Computed values

Pb$_{2}$CdHgSe$_{4}$ (lead cadmium mercury selenide) (space group #121) was studied in r²SCAN, where its hole conductivity effective mass (directional harmonic mean) equals 0.740 mₑ.
Pd$_{6}$Cu$_{2}$B (palladium copper boride) (space group #225) ((001) biaxial strain, ε$_{∥}$ = +3%, ε$_{⊥}$ = 0) was studied in LDA, where its electronic density of states near the Fermi level (within about 0.2 eV) equals 0.625 states/eV per atom.
Ba$_{3}$CaHf$_{2}$O$_{8}$ (barium calcium hafnium oxide) (space group #164) was studied in LDA (remark: doubtful), where its hole conductivity effective mass (directional harmonic mean) equals 1.711 mₑ.
CaAu$_{4}$Sb$_{2}$ (calcium gold antimonide) (space group #166) was studied in BEEF-vdW, where its electronic density of states near the Fermi level (within about 0.2 eV) equals 0.225 states/eV per atom.
Si3Ge7 (space group I-4m2) (+1.6% uniaxial strain along [100]) was studied in GFN1-xTB (tight binding), where its total energy per atom referenced to zero strain equals 1.831 meV atom⁻¹ and its σ (uniaxial, tension positive) equals 1.529 GPa.
H8Co3P2O12 (space group P21/c) was studied in HSE06, where its wavenumber of the lowest-lying optical phonon at the Brillouin zone centre (negative if imaginary) equals 72.42 cm^-1.
AgCrP$_{2}$S$_{6}$ (silver chromium thiophosphate) (space group #13) was studied in HSE06 (remark: not the ground state), where its largest atomic spin magnetic moment equals 2.893 μ_B.
wolframite-type ScTaO4 (space group P2/c) (+2.4% uniaxial strain along [010], other dimensions held) was studied in TM (remark: doubtful), where its hole conductivity effective mass (directional harmonic mean) equals 3.313 mₑ.
La$_{3}$O (lanthanum oxide) (space group #167) was studied in MACE-MPA-0 (machine-learned potential), where its bulk elastic modulus equals 47 GPa.
BaLuLiTe$_{3}$ (barium lutetium lithium telluride) (space group #11) was studied in HSE06, where its theoretical density equals 5.877 g/cm³, its average nearest-neighbor distance equals 2.962 Å, its a-axis lattice constant equals 9.268 Å, its unit-cell parameter b equals 4.483 Å, its lattice constant c equals 9.909 Å and its β (conventional cell) equals 105.5 °.
In3GaN4 (space group Pm-3m) was studied in PBEsol, where its polycrystalline Poisson's ratio ν (Hill average) equals 0.258, its polycrystalline P-wave velocity equals 6.321 km/s, its polycrystalline transverse sound velocity equals 3.608 km/s and its elastic Debye temperature θ$_{D}$ equals 523.5 K.
PSnF7 (space group P-1) was studied in LDA, where its formation enthalpy equals -2.67 eV per atom.
Within MACE-MPA-0 (machine-learned potential), Cu2CdGeS3Te (space group Cm) is found to have a G$_{Hill}$ of 19.53 GPa, a Young's modulus (Voigt–Reuss–Hill average) of 52.44 GPa, a polycrystalline Poisson's ratio ν (Hill average) of 0.342, a polycrystalline P-wave velocity of 4.057 km/s, a polycrystalline transverse sound velocity of 1.987 km/s and an elastic Debye temperature θ$_{D}$ of 235.4 K.
Within r²SCAN+SOC, Ta$_{3}$NbW$_{2}$C$_{3}$ (tantalum niobium tungsten carbide) (space group #156) (P3m1 atomic arrangement with 12% mixed pairs) is found to have a V/N of 13.4 Å3/atom.
Within PET-OMat-S (machine-learned potential), MgBe$_{3}$S$_{3}$Se (space group #25) is found to have a wavenumber of the lowest-lying optical phonon at the Brillouin zone centre (negative if imaginary) of 101.9 cm^-1.
GaAl$_{6}$P$_{4}$As$_{3}$ (space group #160) was studied in PBEsol, where its V/N equals 21.4 Å3/atom.
Within PBEsol, AgAu5Sn4Sb4 (space group P-1) is found to have an electronic density of states near the Fermi level (within about 0.4 eV) of 0.402 states/eV per atom.
Within PBEsol+D3(BJ), MgCdS$_{2}$ (magnesium cadmium sulfide) (space group #115) (in the MgCdSe$_{2}$ lattice) is found to have a calculated band gap of 1.73 eV.
Within PET-OMat-S (machine-learned potential), intermetallic Co$_{4}$Pd (space group #139) (remark: without LO-TO splitting) is found to have a highest optical phonon frequency at Γ of 244 cm^-1.
intermetallic Co$_{2}$Pd$_{3}$Fe (space group #25) (uniaxially strained by -1% along [001]) was studied in AM05, where its V/N equals 12.8 Å3/atom.
Within HSE06, GaCuSO (space group #160) is found to have a calculated band gap of 1.24 eV.
Ba$_{2}$Se$_{3}$ (barium selenide) (space group #2) was studied in r²SCANh, where its calculated E$_{g}$ (direct) equals 2.212 eV.
LaPb2TaO6 (space group I4/m) was studied in MACE-MPA-0 (machine-learned potential), where its V/N equals 15.7 Å3/atom.
CaCoNiGe$_{2}$ (calcium cobalt nickel germanide) (space group #119) (biaxial ε$_{∥}$ = -1%, (001) plane) was studied in r²SCAN, where its electronic density of states near the Fermi level (within about 0.2 eV) equals 0.438 states/eV per atom, its spin polarization near E$_{F}$ equals 19.25 %, its largest atomic spin magnetic moment equals 1.026 μ_B, its orbital moment of the most magnetic element equals 0.044 μ_B, its total energy per atom referenced to zero strain equals 1.644 meV atom⁻¹ and its average in-plane stress (σ$_{xx}$ + σ$_{yy}$)/2 (tensile > 0) equals -1.673 GPa.